Calculated properties

clean Ru(0001), tris(acetylacetonato)ruthenium adsorbed on a full inhibitor layer of (dimethylamino)trimethylsilane (bound by SiMe3(NMe2) → SiC5H14N* + ½ H2; 1.9 per nm²), less one molecule per cell,, 1.57 nm² surface unit cell; r2SCAN+rVV10 (remark: not checked against measurements); ΔE_ads for the molecularly adsorbed state (negative = stable): -1.37 eV
W(110), with half a layer of O in threefold hollows (2×1), RuO4 adsorbed, 1.13 nm² cell; RPBE//r2SCAN+rVV10 (remark: not checked against measurements; a bond of the adsorbed molecule is much longer than in the gas; includes a rearrangement of the surface); ΔE_ads for the molecularly adsorbed state (negative = stable): -4.68 eV
clean Mo(110), MoO2Cl2 adsorbed on a full inhibitor layer of benzenethiol (bound by PhSH → C6H5S* + ½ H2; 2.0 per nm²), 1.54 nm² surface unit cell; rev-vdW-DF2//r2SCAN+rVV10 (remark: not checked against measurements; the inhibitors move aside, over an unknown barrier); ΔE_ads for the molecularly adsorbed state (negative = stable): -1.97 eV
clean Ir(111), tetrakis(dimethylamido)hafnium adsorbed on a full inhibitor layer of aniline (bound by aniline → aniline*; 1.3 per nm²), less one molecule per cell,, 1.59 nm² surface unit cell; r2SCAN+rVV10 (remark: not checked against measurements); ΔE_ads for the molecularly adsorbed state (negative = stable): -3.29 eV
aminated m-HfO2(001) slab carrying bridge-bonded NH2 (3.8 nm⁻²) and bridge-bonded OH (3.8 nm⁻²), HfCl4 adsorbed on a full inhibitor layer of butanethiol (bound by BuSH + NH2* → C4H9S* + NH3; 3.8 per nm²), less one molecule per cell,, 1.06 nm² surface unit cell; ωB97M-V//r2SCAN+rVV10 (remark: not checked against measurements; the slab has a lower form); ΔE_ads for the molecularly adsorbed state (negative = stable): -2.37 eV
hydroxylated hexagonal La2O3(0001), with 10.0 OH per nm², tricarbonyl(trimethylenemethane)ruthenium adsorbed on a full inhibitor layer of aniline (bound by aniline + OH* → C6H6N* + H2O; 3.3 per nm²), 1.20 nm² cell; HSE06-D3(BJ)//r2SCAN+rVV10 (remark: not checked against measurements; includes a rearrangement of the surface; the slab has a lower form; the surface has many forms, and lower ones may exist); ΔE_ads for the molecularly adsorbed state (negative = stable): -0.74 eV
non-crystalline Si3N4 with 4.3 surface NH2 and 4.3 surface NH per square nanometer, tetrakis(dimethylamido)hafnium adsorbed on a full inhibitor layer of pinacolborane (bound by HBpin + H* → BC6H12O2* + H2; 1.7 per nm²), less one molecule per cell,, 1.16 nm² surface unit cell; ωB97M-V//r2SCAN+rVV10 (remark: not checked against measurements; crowded by its periodic images; one patch of a glass that a learned potential made; the slab has a lower form); ΔE_ads for the molecularly adsorbed state (negative = stable): -1.55 eV
pristine NiSi(010) in the Pnma setting, where b is the smallest lattice parameter, tetrakis(ethylmethylamido)hafnium adsorbed, 2.26 nm² surface unit cell; RPBE//r2SCAN+rVV10 (remark: not checked against measurements; the slab has a lower form); ΔE_ads for the molecularly adsorbed state (negative = stable): 0.93 eV
clean Cu(111), tricarbonyl(1,3-cyclohexadiene)ruthenium adsorbed on a full inhibitor layer of aniline (bound by aniline → C6H6N* + ½ H2; 5.4 per nm²), 1.48 nm² surface unit cell; r2SCAN+rVV10 (remark: not checked against measurements); ΔE_ads for the molecularly adsorbed state (negative = stable): -0.45 eV
amorphous Al2O3 with 7.2 OH per nm², bis(2,4-dimethylpentadienyl)ruthenium adsorbed, 2.22 nm² cell; r2SCAN+rVV10 (remark: not checked against measurements; one patch of a glass that a learned potential made; the slab has a lower form); ΔE_ads for the molecularly adsorbed state (negative = stable): -1.16 eV
clean Co(0001), tetrakis(dimethylamido)hafnium adsorbed on a full inhibitor layer of butanal (bound by butanal → C4H7O* + ½ H2; 6.1 per nm²), 1.47 nm² surface unit cell; optB88-vdW//r2SCAN+rVV10 (remark: not checked against measurements); ΔE_ads for the molecularly adsorbed state (negative = stable): -0.78 eV
Cu2O(100) with 5.6 bridging OH per nm² (a model of copper's native oxide), tetrakis(dimethylamido)hafnium adsorbed on a full inhibitor layer of acetic acid (bound by AcOH + OH* → C2H3O2* + H2O; 5.6 per nm²), less one molecule per cell,, 1.43 nm² cell; HSE06-D3(BJ)//r2SCAN+rVV10 (remark: not checked against measurements); ΔE_ads for the molecularly adsorbed state (negative = stable): -0.30 eV
amorphous MoO3 with 4.1 OH per nm² (a model of molybdenum's native oxide), HfCl4 adsorbed on a full inhibitor layer of bis(dimethylamino)dimethylsilane (bound by SiMe2(NMe2)2 + H* → SiC4H12N* + C2H7N; 2.0 per nm²), less one molecule per cell,, 1.46 nm² cell; rev-vdW-DF2//r2SCAN+rVV10 (remark: not checked against measurements; one patch of a glass that a learned potential made); ΔE_ads for the molecularly adsorbed state (negative = stable): -1.00 eV
clean (100) surface of TiN, tricarbonyl(cycloheptatriene)molybdenum adsorbed on a full inhibitor layer of aniline (bound by aniline → C6H6N* + ½ H2; 4.5 per nm²), 1.78 nm² surface unit cell; optB88-vdW//r2SCAN+rVV10 (remark: not checked against measurements); ΔE_ads for the molecularly adsorbed state (negative = stable): -0.64 eV
methylated amorphous SiO2 with 2.8 Si-CH3/nm² and 1.4 OH/nm² (model of SiOCH), bis(1-dimethylamino-2-propoxo)nickel adsorbed, 1.45 nm² surface unit cell; HSE06-D3(BJ)//r2SCAN+rVV10 (remark: not checked against measurements; one patch of a glass that a learned potential made; the slab may have a lower form); ΔE_ads for the molecularly adsorbed state (negative = stable): -1.45 eV
amorphous WO3 with 4.1 × 10¹⁴ OH/cm² (model of W native oxide), tetrakis(dimethylamido)hafnium adsorbed on a full inhibitor layer of butylphosphonic acid (bound by BuPO3H2 + OH* → PC4H10O3* + H2O; 1.4 per nm²), 1.46 nm² surface unit cell; optB88-vdW//r2SCAN+rVV10 (remark: not checked against measurements; one patch of a glass that a learned potential made); ΔE_ads for the molecularly adsorbed state (negative = stable): -1.73 eV
Si0.5Ge0.5(100), with OH on each dimer's Si and H on its Ge, on alternate sides of the row, tricarbonyl(trimethylenemethane)ruthenium adsorbed on a full inhibitor layer of (dimethylamino)trimethylsilane (bound by SiMe3(NMe2) + H* → SiC3H9* + C2H7N; 3.3 per nm²), less one molecule per cell,, 1.22 nm² cell; optB88-vdW//r2SCAN+rVV10 (remark: not checked against measurements; one random arrangement of the alloy); ΔE_ads for the molecularly adsorbed state (negative = stable): -0.74 eV
hydroxylated monoclinic ZrO2(-111), with 4.5 bridging OH per nm², carrying the product of O-H* + RuCpEt(CO)2 → O-RuEt(CO)2* + CpH, H2 adsorbed, 1.33 nm² surface unit cell; HSE06-D3(BJ)//r2SCAN+rVV10 (remark: not checked against measurements; the reference surface relaxed to a lower form); ΔE_ads for the molecularly adsorbed state (negative = stable): -0.11 eV
amorphous InGaZnO4 with 6.9 OH per nm², tetrakis(ethylmethylamido)hafnium adsorbed, 2.33 nm² cell; r2SCAN+rVV10 (remark: not checked against measurements; includes a rearrangement of the surface; one patch of a glass that a learned potential made; the adsorbed molecule has a nearly broken bond; the slab has a lower form); ΔE_ads for the molecularly adsorbed state (negative = stable): -2.62 eV
bare CoSi2(111) slab with a Si-Co-Si top trilayer, MoCl5 adsorbed on a full inhibitor layer of aniline (bound by aniline → C6H6N* + H*; 3.6 per nm²), 1.10 nm² surface unit cell; r2SCAN+rVV10 (remark: not checked against measurements; the adsorbed precursor is ionized, so this holds only at about one per cell); ΔE_ads for the molecularly adsorbed state (negative = stable): -1.17 eV
rutile SnO2(110) with 4.7 nm⁻² terminal OH and 4.7 nm⁻² bridging OH, bis(cyclopentadienyl)ruthenium adsorbed, 1.29 nm² surface unit cell; HSE06-D3(BJ)//r2SCAN+rVV10 (remark: not checked against measurements; an electron probably moves on adsorption; sensitive to the slab's thickness); ΔE_ads for the molecularly adsorbed state (negative = stable): -0.72 eV